Computed values

formula & space group & functional & result \\
\hline
C16H17F3N2O2 & P-1 & r2SCAN+rVV10 & average net Bader charge per C atom 0.30 e; average net Bader charge per H atom 0.05 e; average net Bader charge per O atom -1.15 e; average net Bader charge per N atom -0.70 e; average net Bader charge per F atom -0.68 e \\
stibnite (Sb2S3) & - & r2SCAN+rVV10 & elastic tensor component C11 33.2 GPa; elastic tensor component C12 16.7 GPa; elastic tensor component C13 12.9 GPa; elastic tensor component C22 98.4 GPa; elastic tensor component C23 26.2 GPa; elastic tensor component C33 45.6 GPa \\